Calculated properties

a single Mo adatom on the Ru(0001) surface alloy with 25 at.% Cu in the outermost layer was studied in r2SCAN+rVV10 (remark: this method missed its lab check on metal adatoms; the program warned about an electronic state; the slab's magnetism may be an artefact; the added element's arrangement is assumed), where its adatom adsorption energy, E_ads = E(slab+atom) − E(slab) − E(atom) equals -5.186 eV. an Rh monomer on Rh(111) was studied in RPBE (remark: the same calculation in r2SCAN+rVV10 missed its lab check on metal adatoms; functionals disagree on its spin), where its adatom adsorption energy, E_ads = E(slab+atom) − E(slab) − E(atom) equals -3.642 eV. Within r2SCAN+rVV10, a single Cu adatom on Cu(111) under 3% biaxial compressive strain (remark: this method missed its lab check on metal adatoms) is found to have an adatom adsorption energy, E_ads = E(slab+atom) − E(slab) − E(atom) of -3.185 eV. a single Mo adatom on the Ta(110) surface alloy with 25 at.% Ag in the outermost layer was studied in RPBE (remark: the same calculation in r2SCAN+rVV10 missed its lab check on metal adatoms; the added element's arrangement is assumed), where its adatom adsorption energy, E_ads = E(slab+atom) − E(slab) − E(atom) equals -4.090 eV. a molybdenum adatom on iridium (100) was studied in r2SCAN+rVV10 (remark: this method missed its lab check on metal adatoms), where its adatom adsorption energy, E_ads = E(slab+atom) − E(slab) − E(atom) equals -6.047 eV. Within r2SCAN+rVV10, a single Mo adatom on the W(110) surface alloy with 25 at.% Ni in the outermost layer (remark: this method missed its lab check on metal adatoms; the added element's arrangement is assumed) is found to have an adatom adsorption energy, E_ads = E(slab+atom) − E(slab) − E(atom) of -5.412 eV. Within HSE06+D3(BJ)//r2SCAN+rVV10, a single Mo adatom on bare GaN(10-10) (remark: the same calculation in r2SCAN+rVV10 missed its lab check on metal adatoms; the adatom is metastable, as it's lower once it enters or rearranges the surface) is found to have an adatom adsorption energy, E_ads = E(slab+atom) − E(slab) − E(atom) of -2.581 eV. a single molybdenum adatom on a bare MgO(100) surface was studied in HSE06+D3(BJ)//r2SCAN+rVV10 (remark: the same calculation in r2SCAN+rVV10 missed its lab check on metal adatoms), where its adatom adsorption energy, E_ads = E(slab+atom) − E(slab) − E(atom) equals -0.843 eV.